Computed values

According to ωB97M-V/SMD//B3LYP-D4, the second transition state in the aqueous oxidation of the Ge-Si bond of Ge(OH)3-SiH3 (a cluster model of SiGe) by peracetic acid with HF (3 further explicit waters, etchant at 1 mol/L, its parts already together, multistep oxidation; at this point: Si-F forms and Ge-F breaks) has a Ge-Si Wiberg bond order (bond to the leaving group) of 0.89, an intrinsic atomic orbital charge on the central Ge of 1.29 e and an intrinsic atomic orbital charge on the leaving Si of 0.52 e.

At the ωB97M-V/SMD//B3LYP-D4 level, the second transition state (TS2) of Ge–Si bond oxidation by H2SO5 in water, GeH2(OH)–SiH3 SiGe model cluster (3 further explicit waters, etchant at 1 mol/L, its parts already together, multistep oxidation; at this point: Ge-O forms, Ge-Si breaks, O-O breaks and H transfer) shows a Ge-Si Wiberg bond order (bond to the leaving group) of 0.70, an intrinsic atomic orbital charge on the central Ge of 0.52 e, an intrinsic atomic orbital charge on the leaving Si of 0.69 e and a Ge-O Wiberg bond order (forming bond) of 0.14.

At the ωB97M-V/SMD//B3LYP-D4 level, the intermediate in the aqueous oxidation of the Ge-Si bond of Ge(SiH3)2(OH)-SiH3 (a cluster model of SiGe) by H2O2 with NH3 (3 further explicit waters, etchant at 1 mol/L, its parts already together, multistep oxidation; at this point: with the bond whole) shows a Ge-Si Wiberg bond order (bond to the leaving group) of 0.90, an intrinsic atomic orbital charge on the central Ge of 0.26 e and an intrinsic atomic orbital charge on the leaving Si of 0.57 e.

According to ωB97M-V/SMD//B3LYP-D4, the intermediate in the aqueous cleavage of the Ge-Si bond of Ge(OH)3-SiH3 (a cluster model of SiGe) by HF2⁻ with NH4⁺ (3 further explicit waters, etchant at 1 mol/L, its parts already together, associative path; at this point: adduct) has a Ge-Si Wiberg bond order (bond to the leaving group) of 0.91, an intrinsic atomic orbital charge on the central Ge of 1.33 e, an intrinsic atomic orbital charge on the leaving Si of 0.41 e and a Ge-F Wiberg bond order (new bond) of 0.34.